Calculated properties

B8 Cr3 V1 (P6/mmm) | MACE-MPA-0 (machine-learned potential) | bulk modulus B0: 258 GPa
Cs3 P1 S3 (R3m), -0.75% uniaxial strain along [1-100] | hybrid DFT (HSE06) | volume: 35 Å3/atom
Hg1 Mg1 Se1 Te1 (Cm) | DFT (LDA) | formation energy from the elements: -0.6 eV/atom
Bi2 Br1 I1 Mg2 S4 (Cm) | DFT (LDA) | formation energy from the elements: -1.0 eV/atom